Calculated properties

Crystal & Case & Method & Remark & Result \\
\hline
Ga-Zn-O in the amorphous phase (Ga:Zn at. ratio 5:1) & O atom (neighbours Ga at 1.82 Å (which has 4 O), Ga at 1.84 Å (4 O), Zn at 2.00 Å (3 O)), undefected host, quenched structure no. 6, broadening width 1 eV, energies corrected to reproduce the experimental peak in ZnO & r²SCAN with half a core hole & not checked against measurements; a learned potential made the glass & O K-edge XAS peak cross-section (1st of 4 peaks) 1.11 Mb; O K-edge XAS peak cross-section (peak 2 of 4) 1.32 Mb; peak absorption cross section σ_peak at the oxygen K edge (3rd peak out of 4) 0.69 Mb; O K-edge NEXAFS peak height (absolute cross section, 4th of 4 peaks) 0.36 Mb \\
amorphous In-Ga-Zn oxide (In:Ga:Zn = 1:2:1) & O atom (neighbours Ga at 1.93 Å (which has 4 O), Ga at 1.93 Å (4 O), Zn at 1.99 Å (4 O), Zn at 2.20 Å (4 O); 2.36 Å from the defect) at an O vacancy (charge +2; the missing O was bonded to 1 In, 2 Ga and 1 Zn; nearest metals In at 2.2 Å, Ga at 2.3 Å, Ga at 2.3 Å, Zn at 2.4 Å and Ga at 3.2 Å), 1 eV broadening, energy scale calibrated to ZnO's measured peak & LAK with a full core hole on r²SCAN geometries & not checked against measurements; a learned potential made the glass; includes a lasting rearrangement of the glass & O K-edge XAS peak cross-section (1st of 2 peaks) 1.66 Mb; O K-edge XAS peak cross-section (peak 2 of 2) 0.37 Mb \\
amorphous In-Zn oxide (In:Zn = 2:1) & O atom (neighbours Zn at 1.94 Å (which has 4 O), Zn at 2.05 Å (4 O), In at 2.16 Å (6 O), In at 2.33 Å (6 O)), defect-free, quenched sample 1, 1 eV broadening, energy scale calibrated to ZnO's measured peak & r²SCAN with half a core hole & not checked against measurements; a learned potential made the glass & O K-edge XAS peak cross-section (1st of 3 peaks) 1.22 Mb; O K-edge XAS peak cross-section (peak 2 of 3) 0.89 Mb; peak absorption cross section σ_peak at the oxygen K edge (3rd peak out of 3) 0.64 Mb \\
reduced-density amorphous InGaZnO4 (ρ = 4.75 g cm⁻³) & O atom (neighbours Zn at 1.94 Å (which has 4 O), Zn at 1.94 Å (4 O), Zn at 1.98 Å (4 O), Zn at 2.05 Å (4 O)), undefected host, quenched structure no. 4, broadening width 1 eV, energies corrected to reproduce the experimental peak in ZnO & LAK with a full core hole on r²SCAN geometries & not checked against measurements; a learned potential made the glass & O K-edge XAS peak cross-section (1st of 3 peaks) 0.91 Mb; O K-edge XAS peak cross-section (peak 2 of 3) 0.85 Mb; peak absorption cross section σ_peak at the oxygen K edge (3rd peak out of 3) 0.43 Mb \\
amorphous InGaZnO_x (In/Ga/Zn molar ratio 1/4/1) & O atom (neighbours Ga at 1.81 Å (which has 4 O), Ga at 1.92 Å (5 O), Ga at 1.97 Å (5 O)), undefected host, quenched structure no. 8, broadening width 1 eV, energies corrected to reproduce the experimental peak in ZnO & r²SCAN with a full core hole & not checked against measurements; a learned potential made the glass & O K-edge XAS peak cross-section (1st of 2 peaks) 1.64 Mb; O K-edge XAS peak cross-section (peak 2 of 2) 0.57 Mb \\
amorphous InGaZnO_x (In/Ga/Zn molar ratio 2/3/1) & O atom (of a hydroxyl; neighbours Ga at 1.96 Å (which has 5 O), Ga at 2.09 Å (5 O), In at 2.19 Å (6 O); H at 0.989 Å; 0.99 Å from the defect) at interstitial H (charge +1; as a hydroxyl; nearest metals Ga at 2.6 Å, Ga at 2.6 Å, In at 2.7 Å, Zn at 2.8 Å and Ga at 2.8 Å), convolved with a 1 eV broadening function, energies calibrated on the observed peak of ZnO & r²SCAN with half a core hole & not checked against measurements; a learned potential made the glass; includes a lasting rearrangement of the glass & O K-edge XAS peak cross-section (1st of 2 peaks) 0.98 Mb; O K-edge XAS peak cross-section (peak 2 of 2) 1.45 Mb \\
In-Ga-O in the amorphous phase (In:Ga at. ratio 3:1) & mean spectrum of 8 random O atoms, undefected host, quenched structure no. 5, broadening width 1 eV, energies corrected to reproduce the experimental peak in ZnO & r²SCAN with a full core hole & not checked against measurements; a learned potential made the glass & O K-edge XAS peak cross-section (1st of 2 peaks) 1.04 Mb; O K-edge XAS peak cross-section (peak 2 of 2) 0.72 Mb \\
In-Zn-O in the amorphous phase (In:Zn at. ratio 5:1) & O atom (neighbours In at 2.06 Å (which has 6 O), In at 2.07 Å (6 O), In at 2.20 Å (6 O)), undefected host, quenched structure no. 3, broadening width 1 eV, energies corrected to reproduce the experimental peak in ZnO & r²SCAN with a full core hole & not checked against measurements; a learned potential made the glass & O K-edge XAS peak cross-section (1st of 2 peaks) 1.01 Mb; O K-edge XAS peak cross-section (peak 2 of 2) 0.76 Mb \\
amorphous InGaZnO_x (In/Ga/Zn molar ratio 4/2/3) & O atom (of a hydroxyl; neighbours Zn at 2.10 Å (which has 4 O), In at 2.16 Å (6 O), In at 2.25 Å (6 O); H at 0.989 Å; 0.99 Å from the defect) at interstitial H (charge +1; as a hydroxyl; nearest metals Zn at 2.4 Å, Zn at 2.5 Å, Ga at 2.6 Å, In at 2.7 Å and In at 2.8 Å), convolved with a 1 eV broadening function, energies calibrated on the observed peak of ZnO & LAK with a full core hole on r²SCAN geometries & not checked against measurements; a learned potential made the glass & O K-edge peak absorption cross section (single peak) 1.20 Mb \\
a-Ga2O3 & O atom (neighbours Ga at 1.90 Å (which has 4 O), Ga at 1.94 Å (4 O), Ga at 1.98 Å (5 O); 1.47 Å from the defect) at an O vacancy (charge +2; the missing O was bonded to 4 Ga; nearest metals Ga at 2.1 Å, Ga at 2.1 Å, Ga at 2.3 Å, Ga at 2.4 Å and Ga at 3.1 Å), convolved with a 1 eV broadening function, energies calibrated on the observed peak of ZnO & r²SCAN with a full core hole & not checked against measurements; a learned potential made the glass & O K-edge XAS peak cross-section (1st of 3 peaks) 1.53 Mb; O K-edge XAS peak cross-section (peak 2 of 3) 0.73 Mb; peak absorption cross section σ_peak at the oxygen K edge (3rd peak out of 3) 0.64 Mb \\
amorphous InGaZnO_x (In/Ga/Zn molar ratio 1/3/6) & O atom (neighbours Zn at 1.90 Å (which has 4 O), Zn at 1.92 Å (4 O), Zn at 1.96 Å (4 O), Zn at 2.34 Å (4 O); 2.35 Å from the defect) at an O vacancy (charge 0; the missing O was bonded to 1 Ga and 3 Zn; nearest metals Zn at 1.5 Å, Ga at 1.6 Å, Zn at 2.0 Å, Zn at 2.7 Å and Zn at 3.5 Å), convolved with a 1 eV broadening function, energies calibrated on the observed peak of ZnO & LAK with a full core hole on r²SCAN geometries & not checked against measurements; a learned potential made the glass & O K-edge XAS peak cross-section (1st of 4 peaks) 1.02 Mb; O K-edge XAS peak cross-section (peak 2 of 4) 0.72 Mb; peak absorption cross section σ_peak at the oxygen K edge (3rd peak out of 4) 0.44 Mb; O K-edge NEXAFS peak height (absolute cross section, 4th of 4 peaks) 0.49 Mb \\
In-Ga-O in the amorphous phase (In:Ga at. ratio 2:1) & O atom (neighbours In at 2.08 Å (which has 5 O), In at 2.15 Å (5 O), In at 2.24 Å (6 O)), undefected host, quenched structure no. 4, broadening width 1 eV, energies corrected to reproduce the experimental peak in ZnO & r²SCAN with a full core hole & not checked against measurements; a learned potential made the glass & O K-edge XAS peak cross-section (1st of 3 peaks) 0.85 Mb; O K-edge XAS peak cross-section (peak 2 of 3) 0.80 Mb; peak absorption cross section σ_peak at the oxygen K edge (3rd peak out of 3) 0.80 Mb \\
In-Zn-O in the amorphous phase (In:Zn at. ratio 1:2) & O atom (neighbours Zn at 1.92 Å (which has 4 O), Zn at 1.94 Å (4 O), In at 2.15 Å (6 O)), undefected host, quenched structure no. 7, broadening width 1 eV, energies corrected to reproduce the experimental peak in ZnO & r²SCAN with a full core hole & not checked against measurements; a learned potential made the glass & O K-edge XAS peak cross-section (1st of 3 peaks) 1.00 Mb; O K-edge XAS peak cross-section (peak 2 of 3) 0.69 Mb; peak absorption cross section σ_peak at the oxygen K edge (3rd peak out of 3) 0.43 Mb \\